With r²SCAN+rVV10, we obtain for the reaction Si-CH3 + NH3 → Si-NH2 + CH4 of one molecule with one Si-CH3 bond in hydrogenated a-SiC containing 42 atom % H (Si$_{40}$C$_{44}$H$_{60}$ supercell) (at one 1.87 Å bond picked for a low transition state, with the attacked Si bonded to 1 H and 3 C, and the leaving C to 3 H and 1 Si at angles of 107°, 112° and 114° to the bond) (remark: the glass is a bond-switching model) a zero-point correction to the energy of the molecule beside the bond before it reacts (relative to the free gas and the empty glass) of 0.07 eV, a zero-point correction to the transition-state energy (relative to the free gas and the empty glass) of -0.04 eV and a zero-point correction to the reaction energy (from the free gas and the empty glass, with the by-product removed to the gas) of 0.00 eV. With transition-state theory on r²SCAN+rVV10, we obtain for the reaction O-H* + MoO2Cl2 → O-MoO2Cl* + HCl at a full inhibitor layer of butanethiol (bound by BuSH + OH* → C4H9S* + H2O; 3.0 per nm²), less one molecule per cell, on hydroxylated ZrO$_{2}$($\bar{1}$11) in the monoclinic phase, with 4.5 bridging OH/nm² (in-plane cell area 1.33 nm², pressure of the gas 10 Pa) (remark: not checked against measurements; from a constrained structure, not a true saddle; the products lie above the transition state; the separated products may be too high; with estimated vibrations) a log10 of the net rate per site in s⁻¹, ignoring competing reactions (250 °C) of -1.3, a log10 of the net rate per site in s⁻¹, ignoring competing reactions (400 °C) of 2.3 and a log10 of the net rate per site in s⁻¹, ignoring competing reactions (550 °C) of 3.7. Calculations on a vacancy of B in h-BN [P63/mmc] (at the measured lattice, charge -1, spin 1, about D3h symmetry, nucleus: B with 3 N at 1.44 to 1.45 Å, 3.3 Å from the atom with the most spin, mean of 6 alike) with PBEsol on HSE06 geometries yield an isotropic ¹¹B hyperfine coupling a of 0.02 MHz, an axial ¹¹B hyperfine coupling b (A∥ = a + 2b) of 0.35 MHz, a quadrupole coupling eQVzz/h of ¹¹B of 3.46 MHz and a net spin on the atom (in its Voronoi cell) of 0.000 electrons. Calculations on a substitutional nickel impurity at the aluminum site (NiAl) in zinc blende AlSb with HSE06 (remark: spin-orbit coupling matters here, and is left out; may be too deep; less sure for a partly filled d or f shell; this method missed its lab check) yield a transition level above valence band (0/-1) of 0.38 eV, a transition level below conduction band (0/-1) of 1.37 eV, a transition level above valence band (-1/-2) of 1.20 eV and a transition level below conduction band (-1/-2) of 0.56 eV. Calculations on the gas-phase reaction Ru(Me-amd)2(CO)2 → RuH(Me-amd)(CO)2 + CH3NC(CH3)NCH2 (Me-amd: N,N'-dimethylacetamidinate) with transition-state theory on ωB97M(2)//PBE0-D3(BJ) with Lindemann falloff (remark: the same calculation in ωB97M-V missed its lab check on main-group rates; the saddle lies below the separated products; a bond opens before this saddle, over an unknown barrier) yield a log10 of an upper bound on the rate constant in s⁻¹ (300 °C, in 100 Pa of N2) of 1.1. With r²SCAN+rVV10, we obtain for the reaction P-O + NH3 → P-NH2 + H-O of one molecule with one P-O bond in borophosphosilicate glass with three B and two P to 14 Si (modelled as Si28B6P4O75) (at one 1.56 Å bond picked for a low transition state, with the attacked P bonded to 4 O, and the leaving O to 1 B and 1 P at an angle of 110° to the bond, in the product) (remark: the glass is a bond-switching model; other bonds change too) a distance from the attacked P to the leaving O of 2.68 Å, a distance from the attacked P to the molecule's N of 1.61 Å, a distance from the molecule's N to the transferred H of 3.23 Å and a distance from the leaving O to the transferred H of 0.96 Å. With binary-encounter-Bethe (BEB) theory on Hartree-Fock orbitals with an ωB97M-V threshold, we obtain for gaseous tBuOH (name: tert-butanol) (remark: not checked against measurements) an electron-impact ionization rate coefficient (Maxwellian electrons, kT = 2 eV) of 1.4e-16 m³/s, an electron-impact ionization rate coefficient (Maxwellian electrons, kT = 3 eV) of 1.5e-15 m³/s, an electron-impact ionization rate coefficient (Maxwellian electrons, kT = 5 eV) of 1.2e-14 m³/s and an electron-impact ionization rate coefficient (Maxwellian electrons, kT = 10 eV) of 7.2e-14 m³/s. Calculations on CHCHCHCH adsorbed on N/Ti-terminated TiN(100) with optB88-vdW//rev-vdW-DF2 (remark: the same calculation in rev-vdW-DF2 missed its lab check) yield a formation energy (against CH4(g) and H2(g)) of 5.45 eV. With ωB97M(2)//PBE0-D3(BJ), we obtain for the gas-phase reaction MoF5(hmds) → MoF5 + hmds (hmds: bis(trimethylsilyl)amido) (remark: not checked against measurements) a bond dissociation enthalpy at 298 K of 262.1 kJ/mol. Calculations on the reaction SiH4(g) → SiH3* + H* (dissociative adsorption; SiH3 goes to the Ge atom and H to the Si atom) at two bonded surface atoms (bare Si and bare Ge) on otherwise hydrogen-covered silicon (110) surface (surface cell area 1.25 nm²) with HSE06-D3(BJ)//r²SCAN+rVV10 with a ωB97M-V cluster correction (remark: not checked against measurements) yield an adsorption energy before reaction (negative if bound) of -0.41 eV and a reaction energy (from the separated reactants to the product) of -2.12 eV. Calculations on B2 RhAl [Pm-3m] with r²SCAN+SOC + Boltzmann transport (remark: the same calculation in r2SCAN missed its lab check) yield an electron mean free path at 295 K, as ρλ over the phonon-limited resistivity of 41.6 nm and a current-weighted electron mean free path at 295 K of 59.7 nm. With rev-vdW-DF2, we obtain for Ta substituting for one Si atom 2.1 Å beneath the Ru/Si-terminated (110) surface of CsCl-type RuSi (remark: this method missed its lab check on pure metals) a substitution energy (Ta taken from solid Ta, Si returned to solid Si) of 0.08 eV and a segregation energy (from the like site 4.2 Å deep, negative if this site is favored) of -0.32 eV. Calculations on the reaction HCN* → CN* + H* on Al/Ni-terminated NiAl(110) with optB88-vdW//rev-vdW-DF2 (remark: the same calculation in rev-vdW-DF2 missed its lab check) yield an activation barrier from the adsorbed reactant of 1.05 eV and an energy of the transition state relative to the gas-phase reactant of -0.12 eV. With B2GP-PLYP-D3(BJ)//ωB97X-D3(BJ), we obtain for the Ge(OH) + H⁺ + 2e⁻ channel in the electron ionization of gas-phase GeH(OH) (remark: not checked against measurements) a thermochemical threshold energy at 0 K of 16.36 eV. Calculations on the etch step (*C)3Si(OH) + HBr(g) → (*C)2SiBr(OH) + *CH (HBr breaking the Si-C back bond) on (0001)-oriented 4H-SiC whose topmost Si atoms each carry one OH (0.98 nm² supercell) with transition-state theory on RPBE//r²SCAN+rVV10 (remark: r2SCAN+rVV10 missed its lab check on barriers; on the hexagonally stacked one of this polytype's two terraces) yield a log10 of the rate of crossing the barrier in s⁻¹ (from the gas at 1 Torr, per free site, 25 °C) of -71.4, a log10 of the rate of crossing the barrier in s⁻¹ (from the gas at 1 Torr, per free site, 250 °C) of -39.9 and a log10 of the rate of crossing the barrier in s⁻¹ (from the gas at 1 Torr, per free site, 600 °C) of -23.1. Calculations on Ti-site Ge in amorphous Ti$_{42}$C$_{17}$N$_{41}$ (site-averaged) with RPBE on r²SCAN geometries (remark: not checked against measurements; a learned potential made the glass; some hops end in hardly any well; sites were chosen for an easy hop of the host's atom) yield a barrier to hop into a neighbouring Ti vacancy of 0.93 eV. With LAK on r²SCAN geometries, we obtain for an In atom (with a share of the trapped electrons; neighbours O at 2.13, 2.16, 2.18 and 2.23 Å; nearest metal Zn at 3.03 Å; 1.96 Å from the defect) at an O vacancy (charge 0; the missing O was bonded to 3 In and 1 Zn; nearest metals Zn at 1.9 Å, In at 2.0 Å, In at 2.1 Å, In at 2.3 Å and In at 3.7 Å) in amorphous In-Ga-Zn oxide (In:Ga:Zn = 4:1:1) (remark: such values missed their lab check, which had only other elements; a learned potential made the glass; it may ionize in a larger cell) a quadrupole coupling C_Q of ¹¹⁵In of 215 MHz and a field-gradient asymmetry η of 0.67. Calculations on a substitutional In atom in the top layer of Ru(0001) with RPBE on rescaled rev-vdW-DF2 geometries (remark: the same calculation in rev-vdW-DF2 missed its lab check on pure metals) yield a substitution energy (In taken from gaseous InH3 minus 3/2 H2, Ru returned to solid Ru) of -2.96 eV and a segregation energy (from the like site 4.2 Å deep, negative if this site is favored) of -2.36 eV. Calculations on initially bare Ni(111), after adsorbing 6.4 S per nm² (0.62 nm² cell) with RPBE//r²SCAN+rVV10 (remark: its electronic state is in doubt; r2SCAN+rVV10 missed its lab check on level shifts) yield a work function of 5.25 eV and a change in work function from the unmodified surface of 0.33 eV. Calculations on a t-HfO$_{2}$ (001) slab in vacuum (P42/nmc, 6 cation layers) (indices based on a 3.6 × 3.6 × 5.2 Å unit cell, +1.5% in-plane biaxial strain, no adsorbates) with HSE06 on r²SCAN+rVV10 geometries (remark: not checked against measurements; it may have no barrier to the lower form; only metastable; the k-mesh can miss a band edge) yield an ionisation energy (mean of both faces) of 8.27 eV, an electron affinity (mean of both faces) of 2.60 eV and a theoretical band gap (counting any surface states) of 5.67 eV. With PBE0-D3(BJ) on r²SCAN+rVV10 geometries, we obtain for the reaction Si-H + HF → Si-F + H2 of one molecule with one Si-H bond in Si$_{44}$N$_{62}$H$_{26}$ model of a-SiN:H with 20% hydrogen content (attack at a single representative 1.47 Å bond, on a four-coordinate Si with H at 1.47 Å and N at 1.72, 1.75 and 1.85 Å, departing H bound to 1 Si) (remark: the glass is a bond-switching model) a theoretical gap of the cell at Γ (before the molecule comes) of 5.73 eV, a theoretical gap of the cell at Γ (with the molecule beside it, before it reacts) of 5.78 eV, a theoretical gap of the cell at Γ (at the transition state) of 5.65 eV and a theoretical gap of the cell at Γ (in the product) of 5.73 eV. Calculations on Mg at the Σ5 (310)[001] symmetric tilt grain boundary in bcc Mo (substituting for Mo, 1.27 solute atoms per nm²) with r²SCAN + Landauer transport (remark: this method missed its lab check on pure metals' clean boundaries; may not be converged) yield a specific resistance added to the clean boundary's of 0.187 fΩ m², a specific resistance of 0.855 fΩ m², a mean electron reflection probability of 51.2 % and a Landauer conductance per area of 0.5986 ×10¹⁵ S/m². Calculations on the gas-phase reaction Zr(NMe2)3(SMe) → Zr(NMe2)3 + SMe with a collision-limit estimate on ωB97M-V//PBE0-D3(BJ) (remark: not checked against measurements) yield a log10 of an upper bound on the high-pressure rate constant in s⁻¹ (200 °C) of -22.8, a log10 of an upper bound on the high-pressure rate constant in s⁻¹ (300 °C) of -15.6 and a log10 of an upper bound on the high-pressure rate constant in s⁻¹ (400 °C) of -10.5. Calculations on the gas-phase ion-pair formation e⁻ + CHF2CF2CH2F → CHF2CF2⁻ + CH2F⁺ + e⁻ (parent molecule: 1,1,2,2,3-pentafluoropropane) with ωB97M-V//ωB97X-D3(BJ) (remark: not checked against measurements) yield a thermochemical threshold energy at 0 K of 11.34 eV.